DFT results

Task: estimate the HISS result for interstitial H near the interface of SiO2 on GaN(1-100) (0.1 Å into the amorphous SiO2 from interface 1, bonded to 1 N at charge +1, bonded to 1 N at charge -1) (remark: one site in one model; the H stays a proton, with its electrons on the stack's own atoms; its depth differs with its charge; the same calculation in HSE06 missed its lab check).
Answer: E_t − E_v (+1/0), GaN 3.32 eV

Task: estimate the DFT-r2SCAN result for nitrogen vacancy near the interface of (1-100)-oriented GaN with Si3N4 (1.6 Å deep in GaN, measured from interface 2, 4-fold coordinated by Ga) (remark: one site in one model; one charge is only metastable; a charge may be bound only by the small cell; the same calculation in HSE06 missed its lab check).
Answer: E_t − E_v (-2/-3), GaN 3.54 eV

Q: What does HISS give for a Ga vacancy with added 3 H near the interface of Al2SiO5 on GaN(0001) (3.5 Å into the GaN from interface 1, the Ga face, (0001), of GaN against Al2SiO5) (remark: one site in one model; a metastable level in HSE06; the same calculation in HSE06 missed its lab check)?
A: The E_t − E_v (+1/0), GaN is 0.95 eV.